Simulation summary

* elemental rhodium (space group Fm-3m), random substitution of rhodium by ruthenium, c = 12.0/100 per lattice site: PBEsol shortest Ru–Ru distance 2.61 Å, shortest Ru–Rh distance 2.62 Å, shortest Rh–Rh distance 2.62 Å